Computed values

With harmonic transition-state theory on optB88-vdW//rev-vdW-DF2, we obtain for the reaction Ru(PhEt)(chd)* → Ru(cyclo[C(CH2CH2)CHCHCHCHCH])(chd)* + H* on Ru(10-15) precovered with 5.9 O per nm² (1.69 nm² cell, PhEt: ethylbenzene, chd: 1,3-cyclohexadiene) (remark: the same calculation in rev-vdW-DF2 missed its lab check on clean surfaces' barriers; the layer rearranges into a higher form than its reference, and a lower one may exist; the search may have missed a lower arrangement of the layer; may be too fast, as any rise to the separated fragments isn't counted) a log10 of the reactive sticking coefficient at 300 °C, neglecting site blocking by the layer of 0.0.
With harmonic transition-state theory on RPBE//rev-vdW-DF2, we obtain for the loss of one H atom from adsorbed BH3 to the Mo(110) surface, leaving BH2* and H*, at an iodine precoverage of 6.2 atoms per nm² (simulation cell of 1.12 nm² in the surface plane) (remark: any barrier to entering the layer is left out) a log10 of the reactive sticking coefficient at 300 °C, neglecting site blocking by the layer of 0.0.